Calculated properties

Compound, Space group, System, Method, Remark, Result
"SnSSe on PtSe2 with the S plane at the interface (S-Sn-Se upward), sliding from AbC AcB to AbC BaC stacking", -, "atomic planes listed from the bottom, A/B/C for anions, layers strained to share one in-plane unit cell", LDA, "not checked against measurements; rough, as the gap is nearly or fully closed; the LDA lacks long-range dispersion", interlayer binding energy (in AbC BaC stacking) 13.04 meV/Å²
gaseous CoCl2(NHMe2), -, name: dichloro(dimethylamine)cobalt, G0W0@ωB97X-D3(BJ)//ωB97X-D3(BJ), not checked against measurements, "binding energy of occupied level 13 (counted from the highest, with levels of like energy grouped) 12.8 eV; binding energy of occupied level 14 (counted from the highest, with levels of like energy grouped) 13.0 eV; binding energy of occupied level 15 (counted from the highest, with levels of like energy grouped) 13.5 eV; binding energy of occupied level 16 (counted from the highest, with levels of like energy grouped) 14.1 eV; binding energy of occupied level 17 (counted from the highest, with levels of like energy grouped) 14.5 eV; binding energy of occupied level 18 (counted from the highest, with levels of like energy grouped) 14.5 eV"
HfZrO4, Pc, "C on O's site next to La on Hf's site, polar orthorhombic phase, Hf and Zr in alternate (001) planes, charge 0, spin 1/2, on the O site with 2 Hf and 2 Zr at a mean 2.19 Å, about C1 symmetry, nucleus: O with 2 Hf at 2.13 to 2.24 Å and 2 Zr at 2.17 to 2.41 Å, 2.55 Å from the atom with the most spin", r²SCAN on HSE06 geometries, this charge is never the stable one; in a test radical the isotropic part was over 25% off the all-electron value, isotropic ¹⁷O hyperfine coupling a -19.6 MHz; axial ¹⁷O hyperfine coupling b (A∥ = a + 2b) -7.28 MHz
clean Al(111), -, "surface Al atom (bonded to 9 Al, and to F of the adsorbate; 0.2 Å above the adsorbate-free surface's top heavy atom) beside reacted ClF3 (split into Cl (on Al) and 3 × F (on Al)), surface concentration Γ = 0.91 nm⁻²", RPBE ΔSCF on r²SCAN+rVV10 geometries, "its lab check passed, but had no case like this; other products may be lower", "core-level Al 2p3/2 binding energy (from the Fermi level, calibrated to one measured line) 73.25 eV; core-level Al 2p3/2 binding-energy shift (relative to the substrate's own line) 0.61 eV"
baddeleyite (zirconia), -, "defect pair of a F substitutional on O and a N substitutional on O, charge +1, spin 1/2, on the O site with 3 Zr at a mean 2.09 Å and the O site with 3 Zr at a mean 2.09 Å, about C1 symmetry, nucleus: Zr with 5 O at 2.05 to 2.22 Å, 1 N at 2.13 Å and 1 F at 2.35 Å, 2.13 Å from the atom with the most spin", PBEsol on HSE06 geometries, this charge is never the stable one; the isotropic part is numerically unsure by about 3 MHz; the isotropic part lacks core polarization, isotropic ⁹¹Zr hyperfine coupling a 12.3 MHz
α-cristobalite SiO2(101) with 4.9 single silanols per nm², -, "gain peak (mostly the bend of OH bonded to Hf and Si) in the infrared difference spectrum (after less before, reacting groups only, field normal to the surface, 20 cm-1 line width) of the step O-HfCl3* + H → O-HfCl2* + HCl (earlier: HfCl4 binds at O-H and loses Cl as HCl), 1.6 nm² cell", r²SCAN+rVV10, such values missed their lab check in r2SCAN+rVV10; the product may have lower forms, harmonic wavenumber 1103 cm-1
germanium, -, "defect pair of substitutional N and substitutional Si, at the measured lattice, charge -1, Cs symmetry, local vibrational mode: the highest of 5, shared by the defect's N and Si", r²SCAN, -, share of the mode's kinetic energy (on the defect's N) 0.75; share of the mode's kinetic energy (on the defect's Si) 0.24; angle of the motion from a ⟨111⟩ direction (for the defect's N) 17 degrees
gaseous SnH3(NHtBu), -, name: (tert-butylamido)trihydridotin, binary-encounter-Bethe (BEB) theory on G0W0 levels//ωB97X-D3(BJ), this method missed its lab check, peak total electron-impact ionization cross section 19.6 Å²
amorphous phase of In-Ga-Zn-O with 1:3:2 cation stoichiometry, -, "O atom (bonded to 1 Ga and 2 Zn; 3.62 Å from the defect) at interstitial H (charge -1; as a hydroxyl; nearest metals Ga at 2.4 Å, Zn at 2.5 Å, In at 2.6 Å, Zn at 2.8 Å and Zn at 2.8 Å)", r²SCAN, "not checked against measurements; a learned potential made the glass; metals trap two of the electrons, and in HSE06 such forms are almost never as stable as charge +1; without the cell's charged background, about 0.2 eV higher per unit of positive charge; with the core hole its sign may differ", initial-state O 1s binding-energy shift (relative to its element's mean in the defect-free film) 0.47 eV; initial-state O 1s binding-energy shift (relative to the same atom without the defect) 0.18 eV
ruthenium aluminide, Pm-3m, "randomly placed W atoms on Al sites, 6.1 defects per 100 lattice sites, i.e. 12% of the Al sublattice", GGA-PBEsol, -, typical distance from W to the nearest W 3.85 Å; typical distance from W to the nearest Al 2.96 Å; typical distance from W to the nearest Ru 2.54 Å; typical distance from Al to the nearest Al 2.96 Å; typical distance from Al to the nearest Ru 2.57 Å; typical distance from Ru to the nearest Ru 2.97 Å
bixbyite yttrium oxide, -, "Ni substitutional on Y, charge -2, spin 1/2, on the Y site with 6 O at a mean 2.28 Å, about C1 symmetry, nucleus: Y with 6 O at 2.21 to 2.35 Å, 3.21 Å from the atom with the most spin", HSE06, hardly checked against measurements for such a metal; the isotropic part lacks core polarization, principal ⁸⁹Y hyperfine value (smallest in size) 2.32 MHz; principal ⁸⁹Y hyperfine value (middle in size) 2.39 MHz; principal ⁸⁹Y hyperfine value (largest in size) 3.34 MHz
low-density amorphous InGaZnO4 (mass density 4.75 g/cm³) containing an O_i defect, -, "at a site where it rests at charge 0 as a peroxide ion, with O bonded to Ga at 1.90 Å, In at 2.28 Å, and O bonded to Zn at 2.15 Å, In at 2.25 Å, In at 2.26 Å", r²SCAN, "a learned potential made the glass; not checked against measurements, and a related check on crystals missed; a single hole may be bound too weakly; one site in one model; includes a lasting rearrangement of the glass; a lower form of another sort isn't counted", transition level below conduction band (0/-1) 0.99 eV; transition level below conduction band (-1/-2) 1.42 eV; transition level above valence band (0/-1) 0.51 eV; transition level above valence band (-1/-2) 0.08 eV
interstitial O near the interface of SiO2 on Si0.75Ge0.25(110) strained to Si, -, "3.3 Å into the amorphous SiO2 from interface 1, bonded to 2 Si at charge 0, bonded to 2 Si at charge -2, Fermi level at the VBM of Si0.75Ge0.25, against O2 molecules", HISS, one site in one model; not checked against measurements, formation energy (charge 0) -2.39 eV
amorphous oxide of In and Ga in the atomic ratio 3:1, -, "18 Ga atoms, melt-quench model no. 7, without defects", HSE06 on r²SCAN geometries, such values missed their lab check; a learned potential made the glass, mean size of the quadrupole coupling C_Q of ⁷¹Ga (over all) 16.8 MHz; mean size of the quadrupole coupling C_Q of ⁷¹Ga (over the 10 bonded to 4 O) 14.9 MHz; mean size of the quadrupole coupling C_Q of ⁷¹Ga (over the 6 bonded to 5 O) 21.1 MHz
"Al(C2H5)I2* → Al(C2H5)I* + I*, Al/Cu-terminated η2-CuAl(001), axes b < c < a", -, -, r²SCAN+rVV10//rev-vdW-DF2, this method puts whole depositions too far uphill, reaction energy (each species adsorbed separately) 0.23 eV
amorphous In-Ga-Zn oxide (In:Ga:Zn = 5:1:6), -, "In atom (bonded to 5 O; to 6 O without the defect; 2.49 Å from the defect) at an O vacancy with one H 2.5 Å away (charge -1; as H on metal; the missing O was bonded to 2 In and 2 Zn; the metals nearest to the vacant site are In at 1.6 Å, In at 1.9 Å, In at 2.5 Å, Zn at 2.5 Å and Zn at 2.8 Å)", r²SCAN, "not checked against measurements; a learned potential made the glass; it may ionize in a larger cell; metals trap two of the electrons, and in HSE06 such forms are almost never as stable as charge +1; includes a lasting rearrangement of the glass; without the cell's charged background, about 0.2 eV higher per unit of positive charge; with the core hole its sign may differ", initial-state In 1s binding-energy shift (relative to its element's mean in the defect-free film) -0.03 eV; initial-state In 1s binding-energy shift (relative to the same atom without the defect) 0.20 eV